At the hybrid DFT (HSE06) level, Zn2Si7P2S in P-4m2, #115 shows a calculated band gap of 0.82 eV.
At the DFT (r2SCAN) level, YSc2O4 in Cmcm shows a shear modulus of 102 GPa and a Young's modulus of 257 GPa.
At the r²SCAN+rVV10 level, indium gallium aluminum antimonide (InGaAl2Sb4) in I-4, #82 (temperature: 300) shows a lattice thermal conductivity along c at 300 K by the Boltzmann equation in r2SCAN of 17.21 W/(m K).
At the DFT (r2SCAN) level, WYRaRbO6 in F-43m, #216 shows a density of 7.57 g/cm³, an energy above competing phases of -1 meV/atom and a cohesive energy of 6.08 eV/atom.